Computed values

Crystal & Case & Method & Remark & Dissociation energy at 0 K [eV] \\
\hline
the gas-phase dissociation BCpCl2⁻ → BCpCl⁻ + Cl & - & ωB97M-V//ωB97X-D3(BJ) & not checked against measurements & 4.15 \\
dissociation of gaseous HCNH⁻ into NH⁻ and CH & parent molecule: iminomethyl radical & ωB97M-V//ωB97X-D3(BJ) & not checked against measurements & 7.09 \\
removal of a neutral C$_2$H$_4$ fragment from Fe(C$_2$H$_4$)(CO)$_3$⁺ in vacuum to leave Fe(CO)$_3$⁺ & - & ωB97M-V//ωB97X-D3(BJ) & not checked against measurements; far from the other functionals; a ground state's spin is unsure & 1.27 \\
gas-phase dissociation Ru(allyl)(CO)⁻ → Ru(CO) + allyl⁻ & - & ωB97M-V//ωB97X-D3(BJ) & not checked against measurements; unsure, as CCSD(T) disagrees; a ground state's spin is unsure & 3.19 \\
gas-phase dissociation ZnCl(Me-amd)⁺ → Zn(Me-amd)⁺ + Cl & Me-amd: N,N'-dimethylacetamidinato & ωB97M-V//ωB97X-D3(BJ) & not checked against measurements & 3.41 \\
gas-phase elimination of atomic chlorine from TiCl$_4$(CO)⁺ yielding TiCl$_3$(CO)⁺ & - & ωB97M-V//ωB97X-D3(BJ) & not checked against measurements & 0.97 \\
gas-phase dissociation WCpH⁻ → WCp⁻ + H & - & ωB97M-V//ωB97X-D3(BJ) & not checked against measurements; a ground state's spin is unsure & 3.60 \\
the gas-phase dissociation WO(NMe2)⁻ → WO + NMe2⁻ & - & ωB97M-V//ωB97X-D3(BJ) & not checked against measurements; a ground state's spin is unsure & 4.20 \\